Calculated properties

Task: estimate the r2SCAN ΔSCF result for an O atom (of a hydroxyl; neighbours Ga at 1.97 Å (which has 5 O), In at 2.14 Å (5 O); H at 0.987 Å; 0.99 Å from the defect) at an O vacancy holding two H (charge +2; as one H on metal and a hydroxyl; the missing O was bonded to 3 In and 1 Zn; nearest metals In at 2.1 Å, In at 2.1 Å, In at 2.6 Å, Zn at 2.7 Å and Ga at 3.2 Å) in amorphous InGaZnO<sub>4</sub> quenched at 3 K/ps (remark: a learned potential made the glass; without the cell's charged background, about 0.2 eV higher per unit of positive charge).
Answer: O 1s chemical shift in binding energy, referenced to the average of all O sites in the defect-free film 1.16 eV